Relaxed structures from a DFT study of one impact of a neutral 35 eV Ar atom on bare Cu(111); incident along the normal, aimed at a point 0.1 Å from the middle of the widest gap between the top atoms, on a line that passes 1.36 Å from Cu at the top and 1.47 Å from Cu at the top

They can include metastable forms, forms that only their symmetry keeps from distorting, and reference structures, such as a clean host or a free molecule. Many lattices were held, and may come from another functional. Learned potentials proposed many of the starting structures, and made any amorphous part.

A slab after an impact (155 Cu atoms), relaxed in r2SCAN with the first 31 atoms held:
155
Lattice="13.0813 5.035 0 -10.9011 8.8113 0 0 0 22.2" pbc="T T F"
Cu 0.727 1.259 2
Cu -1.453 2.518 2
Cu 2.907 2.518 2
Cu -3.634 3.776 2
Cu 0.727 3.776 2
Cu 5.087 3.776 2
Cu 9.448 3.776 2
Cu -5.814 5.035 2
Cu -1.454 5.035 2
Cu 2.907 5.035 2
Cu 7.267 5.035 2
Cu 11.628 5.035 2
Cu -3.634 6.294 2
Cu 0.727 6.294 2
Cu 5.087 6.294 2
Cu 9.448 6.294 2
Cu -5.814 7.552 2
Cu -1.454 7.552 2
Cu 2.907 7.552 2
Cu 7.267 7.553 2
Cu -7.994 8.811 2
Cu -3.634 8.811 2
Cu 0.727 8.811 2
Cu 5.087 8.811 2
Cu -5.814 10.07 2
Cu -1.453 10.07 2
Cu 2.907 10.07 2
Cu -3.634 11.329 2
Cu 0.727 11.329 2
Cu 5.087 11.329 2
Cu 2.907 12.587 2
Cu -0.726 1.256 4.082
Cu -2.909 2.517 4.08
Cu 1.455 2.511 4.085
Cu 5.821 2.518 4.083
Cu -0.722 3.781 4.081
Cu 3.636 3.771 4.081
Cu 7.99 3.781 4.079
Cu -2.907 5.029 4.082
Cu 1.461 5.034 4.081
Cu 5.807 5.032 4.08
Cu 10.177 5.034 4.08
Cu -5.085 6.3 4.092
Cu -0.735 6.296 4.081
Cu 3.634 6.301 4.081
Cu 7.994 6.295 4.078
Cu -7.263 7.547 4.122
Cu 1.451 7.546 4.081
Cu -2.912 7.552 4.082
Cu 5.82 7.552 4.082
Cu -9.44 8.809 4.095
Cu -5.097 8.811 4.096
Cu -0.725 8.815 4.08
Cu 3.637 8.816 4.082
Cu 7.988 8.818 4.082
Cu -7.264 10.065 4.093
Cu -2.909 10.062 4.082
Cu 1.456 10.068 4.081
Cu 5.815 10.073 4.09
Cu -0.737 11.327 4.08
Cu 3.635 11.334 4.094
Cu 1.453 12.581 4.083
Cu 2.188 1.245 6.177
Cu 0.004 2.514 6.158
Cu 4.357 2.512 6.169
Cu -2.186 3.777 6.156
Cu 2.183 3.776 6.159
Cu 6.538 3.775 6.156
Cu -4.366 5.033 6.164
Cu -0.001 5.029 6.157
Cu 4.365 5.034 6.156
Cu 8.712 5.032 6.154
Cu -6.546 6.297 6.206
Cu -2.182 6.298 6.159
Cu 2.176 6.294 6.156
Cu 6.536 6.301 6.155
Cu 10.901 6.292 6.156
Cu -8.723 7.546 6.21
Cu -4.366 7.547 6.176
Cu 4.357 7.55 6.158
Cu 8.724 7.549 6.154
Cu -0.004 7.552 6.156
Cu -6.536 8.812 6.214
Cu -2.194 8.811 6.159
Cu 2.181 8.817 6.157
Cu 6.544 8.817 6.164
Cu -4.367 10.074 6.169
Cu -0.004 10.062 6.155
Cu 4.367 10.069 6.171
Cu -2.18 11.33 6.156
Cu 2.177 11.331 6.166
Cu -0.006 12.587 6.156
Cu 2.18 13.842 6.165
Cu 0.723 1.249 8.244
Cu -1.453 2.512 8.231
Cu 2.912 2.513 8.247
Cu -3.638 3.776 8.235
Cu 0.723 3.774 8.23
Cu 5.085 3.779 8.237
Cu 9.441 3.77 8.235
Cu -1.459 5.034 8.228
Cu 2.901 5.03 8.231
Cu 7.269 5.035 8.23
Cu 11.614 5.031 8.234
Cu -3.65 6.295 8.245
Cu 0.724 6.3 8.23
Cu 5.083 6.296 8.231
Cu 9.441 6.298 8.23
Cu -1.461 7.547 8.234
Cu 7.258 7.548 8.233
Cu 2.906 7.554 8.23
Cu -3.643 8.812 8.248
Cu 0.715 8.813 8.23
Cu 5.085 8.82 8.243
Cu -1.462 10.07 8.23
Cu 2.903 10.07 8.241
Cu -3.648 11.326 8.236
Cu 0.724 11.332 8.234
Cu -5.815 5.032 8.264
Cu -5.823 7.548 8.303
Cu -8.001 8.811 8.305
Cu -5.817 10.067 8.29
Cu 5.082 11.327 8.3
Cu 2.901 12.588 8.278
Cu -0.738 1.261 10.318
Cu -2.917 2.514 10.31
Cu 1.447 2.515 10.318
Cu 5.821 2.524 10.35
Cu -0.73 3.78 10.304
Cu 3.626 3.78 10.312
Cu 7.991 3.78 10.31
Cu -2.907 5.028 10.313
Cu 1.444 5.033 10.306
Cu 5.805 5.033 10.309
Cu 10.167 5.035 10.314
Cu -0.741 6.297 10.31
Cu 3.629 6.301 10.307
Cu 7.986 6.293 10.309
Cu -2.918 7.547 10.313
Cu 1.446 7.546 10.306
Cu 5.816 7.55 10.317
Cu -0.729 8.814 10.306
Cu 3.623 8.812 10.313
Cu 7.986 8.815 10.328
Cu -2.911 10.061 10.312
Cu 1.446 10.07 10.31
Cu -0.74 11.33 10.305
Cu 1.442 12.59 10.327
Cu -5.091 6.291 10.379
Cu -7.276 7.552 10.395
Cu -9.462 8.811 10.386
Cu -5.098 8.813 10.381
Cu -7.276 10.083 10.383
Cu 5.804 10.058 10.377
Cu 3.625 11.33 10.369
